With GFN1-xTB (tight binding), we obtain for zeta-Ti4N3 a lowest optical phonon frequency at Γ (imaginary shown as negative) of 118.3 1/cm.

With MACE-MPA-0 (machine-learned potential), we obtain for AlCrMo4N2 (space group P-6m2, No. 187) (remark: doubtful: it relaxed to a cell whose proportions differ from the given one's by over 8%) a lowest optical phonon frequency at Γ (imaginary shown as negative) of -93.78 1/cm.

Calculations on Lu4CGa2 (space group I4/mmm, No. 139) with DFT (PBEsol) yield a lowest optical phonon frequency at Γ (imaginary shown as negative) of 72.59 1/cm.

With SevenNet-0 (machine-learned potential), we obtain for MgBaAsH (space group P4/nmm, No. 129) a lowest optical phonon frequency at Γ (imaginary shown as negative) of 62.35 1/cm.

With DFT (PBEsol), we obtain for Cu4Ru5Nb3 (space group Pmmm, No. 47) a lowest optical phonon frequency at Γ (imaginary shown as negative) of 95.81 1/cm.

With PET-OMat-S (machine-learned potential), we obtain for AuCoY2O6 (space group R-3, No. 148) a lowest optical phonon frequency at Γ (imaginary shown as negative) of 124.5 1/cm.

With DFT-LDA, we obtain for AlInPAs (space group Pmm2, No. 25) a lowest optical phonon frequency at Γ (imaginary shown as negative) of 78.57 1/cm.

With MACE-MPA-0 (machine-learned potential), we obtain for Co7Mn (space group P-6m2, No. 187) a lowest optical phonon frequency at Γ (imaginary shown as negative) of 115.7 1/cm.

Calculations on CuLaGe (space group P-6m2, No. 187) (biaxially strained by +1.5% in the (0001) plane) with vdW-DF3-opt1 yield a lowest optical phonon frequency at Γ (imaginary shown as negative) of 97.90 1/cm.

Calculations on USi3 (uranium trisilicide) (space group Pm-3m, No. 221) (biaxially strained by +1% in the (001) plane) with PET-OMat-S (machine-learned potential) yield a lowest optical phonon frequency at Γ (imaginary shown as negative) of 159.6 1/cm.

Calculations on La2AlO2 (space group I4/mmm) with MACE-MPA-0 (machine-learned potential) yield a lowest optical phonon frequency at Γ (imaginary shown as negative) of 48.62 1/cm.

With DFT (PBEsol), we obtain for Ni2CrMg5O8 (space group P4/mmm, No. 123) a lowest optical phonon frequency at Γ (imaginary shown as negative) of 142.5 1/cm.